Q: What does DFT-PBEsol give for a (001)-oriented surface of Ir2Co5 (C2/m) (d_slab = 16.8 Å)?
A: The E_surf is 3.10 J/m2.